{"compound": "Y-Au-Ga compound Y3Au2Ga", "space_group": "P4/mmm", "method": "DFT (PBEsol)", "c33 [GPa]": 119.2, "c44 [GPa]": 40.81, "Drude plasma energy ħω_p averaged over directions [eV]": 3.897, "free-carrier plasma energy in the ab plane [eV]": 4.116, "intraband plasma frequency ωp (E ∥ c) [eV]": 3.417, "product of resistivity and electron mean free path, averaged over directions [10⁻¹⁶ Ω m²]": 16.80}
{"compound": "Hg2SnGeAs4", "space_group": "I-42m", "method": "DFT (PBEsol)", "c33 [GPa]": 78.48, "c44 [GPa]": 30.49, "highest Γ-point phonon frequency of the simulation cell [cm⁻¹]": 247.5, "polycrystalline Poisson's ratio ν (Hill average)": 0.334, "longitudinal wave speed cL in a polycrystal [km/s]": 3.529, "vt (polycrystal) [km/s]": 1.763}
{"compound": "lutetium scandium boride LuSc3B8", "space_group": "P6/mmm", "method": "HSE06 hybrid DFT", "c33 [GPa]": 405.0, "c44 [GPa]": 192.0, "mixing energy relative to ScB2 and LuB2 in the P6/mmm structure [meV per atom]": 8.879, "polycrystalline Poisson's ratio ν (Hill average)": 0.111, "longitudinal wave speed cL in a polycrystal [km/s]": 9.390, "vt (polycrystal) [km/s]": 6.213}
{"compound": "SrCaRh2Ge2", "space_group": "P4mm", "method": "DFT (PBEsol)", "c33 [GPa]": 39.23, "c44 [GPa]": 33.93, "Drude plasma energy ħω_p averaged over directions [eV]": 3.583, "free-carrier plasma energy in the ab plane [eV]": 3.463, "intraband plasma frequency ωp (E ∥ c) [eV]": 3.812, "product of resistivity and electron mean free path, averaged over directions [10⁻¹⁶ Ω m²]": 16.21}
{"compound": "Pt2Ni2GeSi", "space_group": "P4mm", "method": "DFT (PBEsol)", "c33 [GPa]": 370.1, "c44 [GPa]": 49.30, "Drude plasma energy ħω_p averaged over directions [eV]": 3.542, "free-carrier plasma energy in the ab plane [eV]": 3.708, "intraband plasma frequency ωp (E ∥ c) [eV]": 3.184, "product of resistivity and electron mean free path, averaged over directions [10⁻¹⁶ Ω m²]": 28.95}
{"compound": "BaCdIn3", "space_group": "I-4m2", "method": "DFT (PBEsol)", "c33 [GPa]": 75.46, "c44 [GPa]": 22.14, "polycrystalline Poisson's ratio ν (Hill average)": 0.286, "longitudinal wave speed cL in a polycrystal [km/s]": 3.186, "vt (polycrystal) [km/s]": 1.743, "Debye characteristic temperature from elastic data [K]": 189.8}
{"compound": "Nb-Co compound Nb4Co", "space_group": "I4/m", "method": "HSE06 hybrid DFT", "c33 [GPa]": 310.9, "c44 [GPa]": 30.08, "polycrystalline Poisson's ratio ν (Hill average)": 0.379, "longitudinal wave speed cL in a polycrystal [km/s]": 5.470, "vt (polycrystal) [km/s]": 2.412, "Debye characteristic temperature from elastic data [K]": 319.5}
{"compound": "W-Nb-Mo compound WNb2Mo3", "space_group": "P4/mmm", "method": "DFT (PBEsol)", "c33 [GPa]": 436.3, "c44 [GPa]": 83.42, "Drude plasma energy ħω_p averaged over directions [eV]": 7.542, "free-carrier plasma energy in the ab plane [eV]": 7.793, "intraband plasma frequency ωp (E ∥ c) [eV]": 7.012, "product of resistivity and electron mean free path, averaged over directions [10⁻¹⁶ Ω m²]": 7.498}
{"compound": "YZnSbO", "space_group": "P4/nmm", "method": "DFT (PBEsol)", "c33 [GPa]": 106.0, "c44 [GPa]": 13.72, "polycrystalline Poisson's ratio ν (Hill average)": 0.331, "longitudinal wave speed cL in a polycrystal [km/s]": 4.193, "vt (polycrystal) [km/s]": 2.106, "Debye characteristic temperature from elastic data [K]": 264.2}
{"compound": "Ta-W-Cu compound Ta3W2Cu", "space_group": "P4/mmm", "method": "HSE06 hybrid DFT", "c33 [GPa]": 310.6, "c44 [GPa]": 40.07, "polycrystalline Poisson's ratio ν (Hill average)": 0.388, "longitudinal wave speed cL in a polycrystal [km/s]": 4.200, "vt (polycrystal) [km/s]": 1.794, "Debye characteristic temperature from elastic data [K]": 238.0}
{"compound": "BaPdP", "space_group": "P63/mmc", "method": "HSE06 hybrid DFT", "c33 [GPa]": 113.5, "c44 [GPa]": 29.56, "polycrystalline Poisson's ratio ν (Hill average)": 0.322, "longitudinal wave speed cL in a polycrystal [km/s]": 4.205, "vt (polycrystal) [km/s]": 2.156, "Debye characteristic temperature from elastic data [K]": 248.2}
{"compound": "Cs2SnCl4I2", "space_group": "I4/mmm", "method": "DFT (PBEsol)", "c33 [GPa]": 11.47, "c44 [GPa]": 5.76, "highest Γ-point phonon frequency of the simulation cell [cm⁻¹]": 275.2, "polycrystalline Poisson's ratio ν (Hill average)": 0.298, "longitudinal wave speed cL in a polycrystal [km/s]": 2.064, "vt (polycrystal) [km/s]": 1.107}
{"compound": "Y2IrNiB2N2", "space_group": "P-4m2", "method": "DFT (PBEsol)", "c33 [GPa]": 418.7, "c44 [GPa]": 108.5, "polycrystalline Poisson's ratio ν (Hill average)": 0.277, "longitudinal wave speed cL in a polycrystal [km/s]": 6.554, "vt (polycrystal) [km/s]": 3.642, "Debye characteristic temperature from elastic data [K]": 530.1}
{"compound": "Zr3V3N4", "space_group": "R32", "method": "DFT (PBEsol)", "c33 [GPa]": 392.6, "c44 [GPa]": 108.1, "polycrystalline Poisson's ratio ν (Hill average)": 0.296, "longitudinal wave speed cL in a polycrystal [km/s]": 7.634, "vt (polycrystal) [km/s]": 4.108, "Debye characteristic temperature from elastic data [K]": 600.6}
{"compound": "tantalum tungsten molybdenum nitride TaWMo2N4", "space_group": "P-3m1", "method": "DFT (PBEsol)", "c33 [GPa]": 801.1, "c44 [GPa]": 235.6, "polycrystalline Poisson's ratio ν (Hill average)": 0.248, "longitudinal wave speed cL in a polycrystal [km/s]": 7.377, "vt (polycrystal) [km/s]": 4.271, "Debye characteristic temperature from elastic data [K]": 654.2}
{"compound": "Mg-Sc-Cu compound Mg2Sc2Cu", "space_group": "I4/mmm", "method": "HSE06 hybrid DFT", "c33 [GPa]": 62.35, "c44 [GPa]": 57.73, "polycrystalline Poisson's ratio ν (Hill average)": 0.234, "longitudinal wave speed cL in a polycrystal [km/s]": 5.709, "vt (polycrystal) [km/s]": 3.365, "Debye characteristic temperature from elastic data [K]": 402.8}
{"compound": "silver sodium yttrium chloride AgNa2YCl6", "space_group": "R3", "method": "DFT (PBEsol)", "c33 [GPa]": 37.39, "c44 [GPa]": 7.27, "polycrystalline Poisson's ratio ν (Hill average)": 0.382, "longitudinal wave speed cL in a polycrystal [km/s]": 3.568, "vt (polycrystal) [km/s]": 1.562, "Debye characteristic temperature from elastic data [K]": 179.6}
{"compound": "Ba-Sr-Zn-In compound BaSrZn2In2", "space_group": "P-3m1", "method": "HSE12", "c33 [GPa]": 49.84, "c44 [GPa]": 19.66, "polycrystalline Poisson's ratio ν (Hill average)": 0.214, "longitudinal wave speed cL in a polycrystal [km/s]": 3.507, "vt (polycrystal) [km/s]": 2.114, "Debye characteristic temperature from elastic data [K]": 225.6}
{"compound": "MoV2S6", "space_group": "R-3", "method": "rVV10", "c33 [GPa]": 49.73, "c44 [GPa]": 14.62, "polycrystalline Poisson's ratio ν (Hill average)": 0.237}
{"compound": "LaCu2Si3", "space_group": "P6/mmm", "method": "r2SCAN meta-GGA", "c33 [GPa]": 225.3, "c44 [GPa]": 50.54, "polycrystalline Poisson's ratio ν (Hill average)": 0.324, "longitudinal wave speed cL in a polycrystal [km/s]": 5.351, "vt (polycrystal) [km/s]": 2.732, "Debye characteristic temperature from elastic data [K]": 361.1}
{"compound": "rubidium indium oxide RbInO2", "space_group": "R-3m", "method": "DFT (PBEsol)", "c33 [GPa]": 169.7, "c44 [GPa]": 38.75, "polycrystalline Poisson's ratio ν (Hill average)": 0.282, "longitudinal wave speed cL in a polycrystal [km/s]": 5.030, "vt (polycrystal) [km/s]": 2.771, "Debye characteristic temperature from elastic data [K]": 369.9}
{"compound": "Sb6O8S", "space_group": "R-3", "method": "DFT (PBEsol)", "c33 [GPa]": 53.17, "c44 [GPa]": 14.91, "highest Γ-point phonon frequency of the simulation cell [cm⁻¹]": 666.4, "polycrystalline Poisson's ratio ν (Hill average)": 0.202, "longitudinal wave speed cL in a polycrystal [km/s]": 3.345, "vt (polycrystal) [km/s]": 2.045}
{"compound": "hafnium palladium copper silicide HfPdCuSi2", "space_group": "I-4m2", "method": "vdW-DF-cx", "c33 [GPa]": 269.7, "c44 [GPa]": 80.04, "polycrystalline Poisson's ratio ν (Hill average)": 0.324, "longitudinal wave speed cL in a polycrystal [km/s]": 5.359, "vt (polycrystal) [km/s]": 2.736, "Debye characteristic temperature from elastic data [K]": 371.3}
{"compound": "Mg2YAs2", "space_group": "P-3m1", "method": "HSE06 hybrid DFT", "c33 [GPa]": 111.2, "c44 [GPa]": 53.16, "polycrystalline Poisson's ratio ν (Hill average)": 0.255, "longitudinal wave speed cL in a polycrystal [km/s]": 5.364, "vt (polycrystal) [km/s]": 3.076, "Debye characteristic temperature from elastic data [K]": 362.1}
{"compound": "titanium platinum silicide TiPtSi", "space_group": "P63mc", "method": "DFT (PBEsol)", "c33 [GPa]": 201.9, "c44 [GPa]": 76.09, "Drude plasma energy ħω_p averaged over directions [eV]": 2.290, "free-carrier plasma energy in the ab plane [eV]": 2.468, "intraband plasma frequency ωp (E ∥ c) [eV]": 1.886, "product of resistivity and electron mean free path, averaged over directions [10⁻¹⁶ Ω m²]": 29.64}
{"compound": "ScCuOTe", "space_group": "P4/nmm", "method": "r2SCAN meta-GGA", "c33 [GPa]": 139.9, "c44 [GPa]": 19.44, "polycrystalline Poisson's ratio ν (Hill average)": 0.325, "longitudinal wave speed cL in a polycrystal [km/s]": 4.689, "vt (polycrystal) [km/s]": 2.386, "Debye characteristic temperature from elastic data [K]": 310.3}
{"compound": "calcium cobalt platinum nitride Ca2CoPtN", "space_group": "P4/mmm", "method": "DFT (PBEsol)", "c33 [GPa]": 357.1, "c44 [GPa]": 36.56, "Drude plasma energy ħω_p averaged over directions [eV]": 3.734, "free-carrier plasma energy in the ab plane [eV]": 1.883, "intraband plasma frequency ωp (E ∥ c) [eV]": 5.894, "product of resistivity and electron mean free path, averaged over directions [10⁻¹⁶ Ω m²]": 17.52}
{"compound": "Ru-Pt-Ag-Al compound RuPt2AgAl2", "space_group": "P-4m2", "method": "HSE06 hybrid DFT", "c33 [GPa]": 173.9, "c44 [GPa]": 43.43, "polycrystalline Poisson's ratio ν (Hill average)": 0.424, "longitudinal wave speed cL in a polycrystal [km/s]": 4.234, "vt (polycrystal) [km/s]": 1.537, "Debye characteristic temperature from elastic data [K]": 200.5}
{"compound": "AgAlGeS4", "space_group": "I-4", "method": "DFT (PBEsol)", "c33 [GPa]": 58.74, "c44 [GPa]": 31.03, "highest Γ-point phonon frequency of the simulation cell [cm⁻¹]": 437.1, "polycrystalline Poisson's ratio ν (Hill average)": 0.270, "longitudinal wave speed cL in a polycrystal [km/s]": 4.307, "vt (polycrystal) [km/s]": 2.418}
{"compound": "NbWS3Se", "space_group": "P3m1", "method": "r2SCAN+D3(BJ)", "c33 [GPa]": 59.65, "c44 [GPa]": 12.23, "polycrystalline Poisson's ratio ν (Hill average)": 0.250}
{"compound": "Sr-Mg-Ga compound SrMgGa3", "space_group": "I-4m2", "method": "HSE12", "c33 [GPa]": 111.5, "c44 [GPa]": 48.07, "polycrystalline Poisson's ratio ν (Hill average)": 0.180, "longitudinal wave speed cL in a polycrystal [km/s]": 4.672, "vt (polycrystal) [km/s]": 2.919, "Debye characteristic temperature from elastic data [K]": 340.6}
{"compound": "Sc4Zr2Al2ON", "space_group": "I4/mmm", "method": "DFT (PBEsol)", "c33 [GPa]": 229.3, "c44 [GPa]": 65.56, "polycrystalline Poisson's ratio ν (Hill average)": 0.258, "longitudinal wave speed cL in a polycrystal [km/s]": 7.066, "vt (polycrystal) [km/s]": 4.035, "Debye characteristic temperature from elastic data [K]": 523.0}